Computed values

Within DFT (LDA), Ti2MnIr2PdAl2 (P-4m2) is found to have a mean density of states in a window of roughly ±0.2 eV centred on E_F of 0.332 states/eV per atom.
Within DFT-PBEsol, CuAlPt2W2 (#11) (-3% (001) biaxial strain, out-of-plane dimension fixed) is found to have a mean density of states in a window of roughly ±0.4 eV centred on E_F of 0.477 states/eV per atom, a strain energy per atom of 49.42 meV/atom and an avg. in-plane stress (+ = tension) of -19.74 GPa.
Within LDA (VWN), Au2Cr (#139) is found to have a calculated band gap E_g of 0.00 eV.
Sr4GeS5 (#87) was studied in DFT-PBEsol, where its formation enthalpy equals -1.77 eV atom⁻¹.
TlGaTe2 (Ama2) (on the lattice of CsGaTe2) was studied in mBJ, where its electron effective mass m* equals 0.70 m_0.
Ni4PdCo (#12) was studied in DFT-r2SCAN, where its mean density of states in a window of roughly ±0.2 eV centred on E_F equals 0.988 states/eV per atom, its spin polarization ratio near the Fermi energy equals -71.79 % and its largest local magnetic moment (spin contribution) equals 2.043 Bohr magnetons.
Within PET-OMat-S (machine-learned potential), MnZnF4 (C2/c) is found to have a relative energy vs. the P-1 polymorph of 48.55 meV/atom.
Al5Pt3 (#12) was studied in DFT-r2SCAN, where its volume equals 15.0 A^3/atom.
CoMnF6 (R-3) was studied in PBEsol+DMFT, where its largest long-lived d-shell local moment in the paramagnetic state equals 2.966 Bohr magnetons and its largest instantaneous d-electron local moment equals 3.080 Bohr magnetons.
Ag5Pt3 (#65) was studied in EAM (force field), where its G_Hill equals 43.49 GPa, its VRH Young's modulus equals 118.7 GPa, its relative energy vs. the R-3m polymorph equals 10.57 meV/atom, its Hill-averaged Poisson ratio equals 0.365, its polycrystalline P-wave velocity equals 3.698 km s⁻¹ and its transverse acoustic velocity v_T in polycrystalline form equals 1.707 km s⁻¹.
Al2Ga2NAs3 (#115) was studied in DFT-PBEsol, where its energy at which optical absorption first reaches 10 per micrometre equals 1.583 eV, its optical reflectivity at a wavelength of 589 nm equals 31.86 %, its refractive index at a wavelength of 589 nm equals 3.409, its k at 589 nm equals 0.757, its refractive index at a wavelength of 193 nm equals 1.332 and its k at 193 nm equals 2.596.
Al2SeS (#160) was studied in PET-OMat-S+D3(BJ) (machine-learned potential), where its elastic stiffness coefficient c44 equals 9.11 GPa and its Hill-averaged Poisson ratio equals 0.247.